DFT results

Calculations on SrHgNiF<sub>6</sub> (space group P-31c) with r²SCAN+U shifted to the HSE06 gap yield a refractive index perpendicular to the c axis at 589 nm of 1.58 and a refractive index for 589 nm light polarised parallel to the c-axis of 1.54.
With r²SCAN+rVV10 shifted to the HSE06 gap, we obtain for Cs<sub>6</sub>Ho<sub>21</sub>S<sub>34</sub>Cl (space group C2/m) a principal refractive index at 589 nm (7° from a) of 2.38, an index of refraction along b at a wavelength of 589 nm of 2.39 and a principal refractive index at 589 nm (axis nearly normal to the ab plane) of 2.40.
Calculations on AlTe (aluminum monotelluride) (space group R-3m) with r²SCAN+rVV10 shifted to the HSE06 gap yield a refractive index perpendicular to the c axis at 589 nm of 3.06 and a refractive index for 589 nm light polarised parallel to the c-axis of 2.95.
Calculations on BaAu<sub>2</sub>S<sub>2</sub> (space group I4<sub>1</sub>/amd) with r²SCAN+rVV10 shifted to the HSE06 gap yield a refractive index perpendicular to the c axis at 589 nm of 2.59 and a refractive index for 589 nm light polarised parallel to the c-axis of 2.68.
With r²SCAN+rVV10 shifted to the HSE06 gap, we obtain for BeSeO4·4H2O (space group Cmce) an index of refraction along a at a wavelength of 589 nm of 1.53, an index of refraction along b at a wavelength of 589 nm of 1.53 and a refractive index for 589 nm light polarised parallel to the c-axis of 1.51. When BeSeO4(H2O)4 (orthorhombic) is measured, the refractive index is 1.5027 (single crystal, at 589 nm, greatest principal value) and the refractive index is 1.4725 (single crystal, at 486 nm, least principal value).
With r²SCAN shifted to the HSE06 gap with spin–orbit coupling, we obtain for KPb<sub>2</sub>ScCl<sub>8</sub> (space group P2/m) a 589 nm refractive index for polarization 35° off the c-axis of 1.92, a principal refractive index at 589 nm (36° from a) of 1.97 and an index of refraction along b at a wavelength of 589 nm of 1.97.
With r²SCAN+rVV10 shifted to the HSE06 gap, we obtain for Rb<sub>2</sub>CuIrCl<sub>6</sub> (space group P-3m1) a refractive index perpendicular to the c axis at 589 nm of 1.90 and a refractive index for 589 nm light polarised parallel to the c-axis of 2.07.
Calculations on Bi<sub>2</sub>CrSe<sub>4</sub>Cl (space group C2/m) with r²SCAN+rVV10 shifted to the HSE06 gap yield a RI (λ = 589 nm, ⊥ ab plane) of 3.75, an index of refraction along a at a wavelength of 589 nm of 4.25 and an index of refraction along b at a wavelength of 589 nm of 4.74.
With r²SCAN+rVV10 shifted to the HSE06 gap, we obtain for SbOCl (antimony(III) oxychloride) (space group C2/m) a 589 nm refractive index for polarization 5° off the c-axis of 1.90, an index of refraction along b at a wavelength of 589 nm of 2.06 and a n(589 nm) nearly ⊥ bc of 2.17.
With r²SCAN+rVV10 shifted to the HSE06 gap, we obtain for GaC<sub>4</sub>N<sub>2</sub>H<sub>4</sub>I<sub>3</sub> (space group P-1) a n(589 nm) at 23° from the b axis of 1.88, a principal refractive index at 589 nm (44° from a) of 1.92 and a 589 nm refractive index for polarization 33° off the c-axis of 2.10.
Calculations on Cs<sub>2</sub>CaFeI<sub>6</sub> (space group C2/m) with r²SCAN+U+rVV10 shifted to the HSE06 gap yield a principal refractive index at 589 nm (28° from a) of 1.99, a n(589 nm) at 6° from the b axis of 2.00 and a 589 nm refractive index for polarization 26° off the c-axis of 2.01.
With r²SCAN+rVV10 shifted to the HSE06 gap, we obtain for LiLaTe<sub>2</sub> (space group Pmmn) an index of refraction along a at a wavelength of 589 nm of 3.00, an index of refraction along b at a wavelength of 589 nm of 3.04 and a refractive index for 589 nm light polarised parallel to the c-axis of 3.15.
With r²SCAN+rVV10 shifted to the HSE06 gap, we obtain for Rb<sub>3</sub>LiNp<sub>2</sub>S<sub>6</sub> (space group C2/m) a RI (λ = 589 nm, ⊥ ab plane) of 2.14, a principal refractive index at 589 nm (31° from a) of 2.32 and a n(589 nm) at 31° from the b axis of 2.38.
Calculations on Ba<sub>2</sub>HCl<sub>2</sub>F (space group P4/nmm) with r²SCAN shifted to the HSE06 gap yield a refractive index perpendicular to the c axis at 589 nm of 1.79 and a refractive index for 589 nm light polarised parallel to the c-axis of 1.78.
With r²SCAN+rVV10 shifted to the HSE06 gap, we obtain for C<sub>6</sub>H<sub>12</sub>O<sub>6</sub> (space group P2<sub>1</sub>) a 589 nm refractive index for polarization 31° off the c-axis of 1.59, an index of refraction along b at a wavelength of 589 nm of 1.60 and a principal refractive index at 589 nm (48° from a) of 1.61.
Calculations on LiCa<sub>2</sub>FeN<sub>2</sub> (space group P4<sub>2</sub>/mnm) with r²SCAN shifted to the HSE06 gap yield a refractive index perpendicular to the c axis at 589 nm of 3.44 and a refractive index for 589 nm light polarised parallel to the c-axis of 3.05.